compound & space group & theory & average volume per atom [Å³/atom] \\
\hline
Ruddlesden–Popper Cs2SnI2Cl2 & I4/mmm & r²SCAN+rVV10 & 41.5 \\
ZnAgPt2Ba2 & P-4m2 & DFT-r2SCAN & 25.5 \\